Within rev-vdW-DF2, the band of the bend of OH bonded to Si (mixed with the Si-O stretch of OH bonded to Si; motion of the slab's own bonds; the 3rd highest in wavenumber of 3 such; one mode per cell) at the reacting site after the step Ta-O-H* + HfCl4 → Ta-O-HfCl3* + HCl (earlier: TaCl5 binds at O-H and loses Cl as HCl, then H2O replaces the grafted group's Cl with OH, releasing HCl (four times)) on α-cristobalite SiO2(101) with 4.9 single silanols per nm² (1.6 nm² cell) (remark: not checked against measurements; the product may have lower forms) is found to have a per-cell infrared absorption intensity for light polarized normal to the surface of 34 km/mol.